Q: What does r2SCAN+rVV10 give for a shorted capacitor of polar (Pca21) Hf0.5Zr0.5O2 (001) between RuAl(110) electrodes (8 cation planes thick, ordered alloy, CsCl-type RuAl strained to fit the film, abrupt single-domain model, polarization counted from cubic fluorite, with 1/2 O removed and 1/2 F added for each outermost cation at its top interface, polarized toward the top interface, at the interface that the polarization points toward) (remark: not checked against measurements; the film reconstructed here)?
A: The signed distance from the film's outermost cation plane to its outermost oxygen atom (outward positive) is 0.63 Å.